3C-SiC (F-43m), substitutional Fe impurity at the Si site, charge +2, 2 unpaired electrons, no free-carrier scattering, 1e20 defects/cm³; HSE06 (partly with r2SCAN force constants) + T-matrix and Boltzmann transport (remark: the same calculation in r2SCAN missed its lab check on dopants that give free carriers; the defect's scattering is probably a little low; leaves out scattering by the defect's spin or reorientation; from a small supercell, whose images affect the defect strongly); mean phonon-defect scattering rate τ⁻¹ at a frequency of 2 THz 0.24 ns⁻¹; mean phonon-defect scattering rate τ⁻¹ at a frequency of 3 THz 1.4 ns⁻¹; mean phonon-defect scattering rate τ⁻¹ at a frequency of 4 THz 5.9 ns⁻¹; mean phonon-defect scattering rate τ⁻¹ at a frequency of 6 THz 180 ns⁻¹; mean phonon-defect scattering rate τ⁻¹ at a frequency of 8 THz 120 ns⁻¹; mean phonon-defect scattering rate τ⁻¹ at a frequency of 12 THz 94 ns⁻¹
β-Ga2O3, substitutional Ba impurity at the Ga site, tetrahedral Ga site, charge -1, no free-carrier scattering, 1e20 defects/cm³; PBEsol (partly with r2SCAN force constants) + T-matrix and Boltzmann transport (remark: the same calculation in r2SCAN missed its lab check on dopants that give free carriers; the defect's scattering is probably a little low); mean phonon-defect scattering rate τ⁻¹ at a frequency of 1.5 THz 140 ns⁻¹; mean phonon-defect scattering rate τ⁻¹ at a frequency of 2 THz 230 ns⁻¹; mean phonon-defect scattering rate τ⁻¹ at a frequency of 3 THz 110 ns⁻¹; mean phonon-defect scattering rate τ⁻¹ at a frequency of 4 THz 130 ns⁻¹; mean phonon-defect scattering rate τ⁻¹ at a frequency of 6 THz 120 ns⁻¹
ZnInGaO4 (R3m), substitutional Be impurity at the In site, ordered model, charge -1, Be relaxed off the site, no free-carrier scattering, 1e20 defects/cm³; r2SCAN + T-matrix and Boltzmann transport (remark: this method missed its lab check on dopants that give free carriers; the defect's scattering is probably a little low; the real, disordered material conducts heat much less well); mean phonon-defect scattering rate τ⁻¹ at a frequency of 1 THz 0.50 ns⁻¹; mean phonon-defect scattering rate τ⁻¹ at a frequency of 1.5 THz 2.6 ns⁻¹